## Mg2NiBr6 (C2/m, monoclinic), 2D slab, 1-layer
HSE06+D3 results
calculated bandgap energy: 3.6 eV